{"compound": "BaCa2Fe6O12", "space_group": "P-6", "method": "PBE+U", "largest single-site spin moment (m_max) [Bohr magnetons]": 4.260}
{"compound": "Co3 K2 O5 Rb2", "space_group": "P1̄, triclinic", "method": "PBE+U", "unit cell dimension a [Å]": 6.165, "b [Å]": 8.761, "cell length c [Å]": 8.927}